DFT results

| crystal | space group | case | functional | remark | surface formation energy [J m⁻²] |
|---|---|---|---|---|---|
| Nb-Pd compound Nb<sub>5</sub>Pd<sub>2</sub> | I4/mmm | (100) face, 8.2 Å thick film | PBEsol | - | 2.58 |
| Mo-Ni compound MoNi<sub>5</sub> | P-62m | (10-10) face, 11.3 Å thick film | r²SCAN | - | 2.66 |
| Co-Au-Cu-Sn compound CoAuCu<sub>4</sub>Sn<sub>6</sub> | C2/m | (100) face, 18.7 Å thick film | SevenNet-0 (machine-learned potential) | - | 0.76 |
| cesium mercury gallium selenide CsHg<sub>2</sub>GaSe<sub>4</sub> | I222 | (010) face, 12.4 Å thick film | MS0 | doubtful: it includes the strain energy of another functional's geometry | 0.11 |
| AuGaSe2 | I-42m | (101) surface, 15.4 Å film | r²SCAN+D3(BJ)-ATM+SOC | doubtful: it includes the strain energy of another functional's geometry | 0.36 |
| Mg2PdAl | P63/mmc | (0001) surface, 4.3 Å film | rev-vdW-DF2 | doubtful: it includes the strain energy of another functional's geometry | 0.94 |
| SrCu<sub>2</sub>SiS<sub>4</sub>(100) slab | I-42m | 12.3 Å thick film | r²SCAN | - | 0.41 |
| Nb2NiAl3 | P63/mmc | (10-10) surface, 4.4 Å film | PBEsol | - | 2.27 |
| rock-salt SrPo(001) slab | - | 6.8 Å thick film | r²SCAN | - | 0.29 |
| Rh-Al compound RhAl<sub>2</sub> | P-62m | (10-10) face, 18.4 Å thick film | optB88-vdW | doubtful: it includes the strain energy of another functional's geometry | 1.74 |
| sodium beryllium phosphide NaBeP | P-6m2 | (11-20) face, 3.7 Å thick film | r²SCAN | - | 0.89 |
| Ba-Ir-Ni-Zn compound BaIrNiZn | R3m | (11-20) face, 8.5 Å thick film | r²SCAN+rVV10 | - | 1.38 |
| Ba2SnBi2 | Immm | (001) surface, 5.1 Å film | HISS | doubtful: it includes the strain energy of another functional's geometry | 0.71 |
| Ga<sub>3</sub>Al<sub>2</sub>N<sub>2</sub>P<sub>3</sub>(010) slab | Cm | 3.6 Å thick film | PBEsol | - | 0.72 |
| Ni-Cu compound NiCu<sub>4</sub> | I4/mmm | (101) face, 9.9 Å thick film | PBEsol | - | 2.13 |
| Nb4CrN5 | I4/m | (001) surface, 8.6 Å film | r²SCAN | - | 1.43 |